Calculated properties

Task: estimate the r2SCAN ΔSCF result for Nb on Zr's site in monoclinic ZrO2 (space group P21/c) (charge +1, atom: Zr with 7 O at 2.05 to 2.24 Å, 3.9 Å from the defect) (remark: such values missed their lab check, which had only other elements).
Answer: change in zirconium 3d binding energy from its perfect-crystal value 0.26 eV, initial-state contribution to the Zr 3d core-level shift relative to the perfect crystal 0.27 eV and final-state contribution to the Zr 3d core-level shift relative to the perfect crystal -0.01 eV